First-principles data

Q: What does HSE give for ScCrAs₂ (space group R3̄m)?
A: The calculated bandgap is 0.00 eV.

Task: estimate the r²SCAN result for Sc₃PtGa₂ (space group P4/mmm) (remark: metallic, and in good metals electrons carry most of the heat).
Answer: Pugh ratio (K/G) 2.22, longitudinal speed of sound 4.76 km/s, shear wave velocity 2.53 km/s, average sound velocity 2.82 km/s, Debye temp. 319 K and κ_min 0.78 W/m-K

Task: estimate the r²SCAN result for Ti₂Co₆C (space group Fm3̄m).
Answer: small-sphere absorption in water over the 400–700 nm range 7.4 μm²/μm³ and small-sphere absorption in water over the 700–1350 nm range 2.2 μm²/μm³

Task: estimate the r²SCAN result for YPt₂AlSi (space group P4/nmm).
Answer: D(E_F) 0.52 per eV per atom

Task: estimate the r2SCAN+rVV10 result for CoTaTe₄ (space group Pmn2₁).
Answer: bulk elastic modulus 37 GPa

Task: estimate the r2SCAN+rVV10 result for Y₄Sb₂PS (space group P2/m).
Answer: DOS at E_F with SOC 0.24 per eV per atom

Task: estimate the HSE result for barium aluminosilicate (BaAl₂Si₂O₈) (space group P3̄m1).
Answer: calculated smallest valence-to-conduction band separation at the same k-point 6.00 eV and calculated energy gap including spin-orbit interaction 6.00 eV

Q: What does r²SCAN give for V₅NiIr₄ (space group P4/mmm)?
A: The saturation magnetic polarisation J_s is 0.34 T and the P(E_F) is 8 %.

Q: What does r²SCAN give for Ag₃AuSe₂ (space group R32)?
A: The m_h* (ab plane) is 1.2 m_e and the m*_h,∥c is 0.61 m_e.

Q: What does r²SCAN give for Cs₂Ca₂Si₃O₉ (space group Pc)?
A: The energy above the hull (EAH) is 0.0 meV/atom, the E_coh is 5.82 eV atom⁻¹ and the volumetric mass density is 3.56 g/cm^3.

Q: What does r2SCAN+rVV10 give for La₃SnS₆ (space group Cmc2₁)?
A: The principal EFG component V_zz at the Sn site is 4.09 ×10²¹ V/m² and the quadrupole asymmetry parameter for tin is 0.94.

Q: What does r2SCAN+rVV10 give for YZrSb (space group I4/mmm)?
A: The Y-4d N(E_F) per eV per Y atom is 1.27, the Zr-4d N(E_F) per eV per Zr atom is 1.11, the Sb-5s N(E_F) per eV per Sb atom is 0.009 and the Sb-5p N(E_F) per eV per Sb atom is 0.083.

Q: What does r²SCAN give for ZrTi₂Rh₄As₄ (space group Pm)?
A: The plasma frequency ω_p is 1.82 eV, the v_F,rms is 1.73 ×10⁵ m/s, the λ × ρ_0 is 28.0 ×10⁻¹⁶ Ω m², the min. plasma freq. is 1.33 eV, the largest principal plasma frequency is 2.39 eV and the figure of merit ρλ along the optimal transport axis is 17.2 ×10⁻¹⁶ Ω m².

Task: estimate the r²SCAN result for Y₂Fe₅Ni₃B₂ (space group P6mm).
Answer: D(E_F) 0.39 per eV per atom

Q: What does r2SCAN+rVV10 give for ReH₂Cl₆ (space group C2/c)?
A: The principal EFG component V_zz at the Re site is 8.88 ×10²¹ V/m², the quadrupole asymmetry parameter for rhenium is 0.05, the absolute value of the nuclear quadrupole coupling constant of rhenium is 416 MHz, the highest NQR transition frequency for Re is 125 MHz, the principal EFG component V_zz at the H site is 2.20 ×10²¹ V/m² and the quadrupole asymmetry parameter for hydrogen is 0.01.

Task: estimate the r2SCAN+SOC result for KAgMgBr₄ (space group P2₁/m).
Answer: spin-splitting energy ΔE (VB) 0.00 meV, coefficient α of the SOC-induced valence-band spin splitting 0.00 eV Å, conduction-band spin splitting 0.00 meV and conduction-band spin-splitting coefficient α 0.00 eV Å